Computed values

Q: What does optB88-vdW give for Nb<sub>3</sub>Ru<sub>5</sub>Ti<sub>2</sub> in C2/m, #12?
A: The density of electronic states g(E) within roughly 0.2 eV on either side of the Fermi level is 0.716 states/eV per atom.

Q: What does BEEF-vdW give for a (010)-cut slab of CuP<sub>4</sub> (ca. 7 Å thick)?
A: The density of electronic states g(E) within roughly 0.2 eV on either side of the Fermi level is 0.338 states/eV per atom.

Q: What does r²SCAN give for a (010) slab of CP<sub>2</sub>Sc<sub>4</sub> in Pbam, #55 (15.5 Å thick film)?
A: The density of electronic states g(E) within roughly 0.2 eV on either side of the Fermi level is 0.800 states/eV per atom.

Task: estimate the LDA result for IrNi<sub>5</sub> in Amm2, #38.
Answer: density of electronic states g(E) within roughly 0.2 eV on either side of the Fermi level 1.855 states/eV per atom, spin polarisation in the vicinity of the Fermi level -54.72 % and highest spin moment of any atom 0.743 Bohr magnetons

Task: estimate the GGA-PBEsol result for a (11-20) slab of Rh<sub>3</sub>SbZn<sub>2</sub> in P-3m1, #164 (6.5 Å thick film).
Answer: density of electronic states g(E) within roughly 0.2 eV on either side of the Fermi level 0.611 states/eV per atom

Q: What does GGA-PBEsol give for a (11-20) slab of CoFe<sub>7</sub> in P-6m2, #187 (3.6 Å thick film) (remark: doubtful: the cells may differ in a second way, such as a distortion that only some of them made, so their differences needn't come from the stated change)?
A: The density of electronic states g(E) within roughly 0.2 eV on either side of the Fermi level is 0.933 states/eV per atom, the spin polarisation in the vicinity of the Fermi level is -62.40 % and the highest spin moment of any atom is 2.943 Bohr magnetons.

Task: estimate the HSE06 result for the (10-11) surface of HfZr2 in P6/mmm (10.0 Å film).
Answer: density of electronic states g(E) within roughly 0.2 eV on either side of the Fermi level 0.997 states/eV per atom

Task: estimate the GGA-PBEsol result for the (010) surface of Ca3Ni2Ga4 in C2/m (8.6 Å film).
Answer: density of electronic states g(E) within roughly 0.2 eV on either side of the Fermi level 0.570 states/eV per atom